Simulation summary

PET-OMat-S (machine-learned potential) run on Ti₃Ru₅RhAl₃ [P4mm, No. 99], +4.5% uniaxial strain parallel to [100] finished: average volume per atom = 14 Å³ per atom
TPSS run on SnGe₂O₆ [C2, No. 5] (remark: without LO-TO splitting) finished: highest Γ-point phonon frequency = 860 cm⁻¹
PBE+D4 run on In₃Se₂S [Cm, No. 8], -3% (001) biaxial strain finished: calculated lowest direct bandgap = 0.961 eV
LDA run on GeSb₂S₂Te₂, 2D slab, -1.6% equibiaxial in-plane strain finished: direction-averaged hole mass mh (harmonic mean) = 2.344 m_0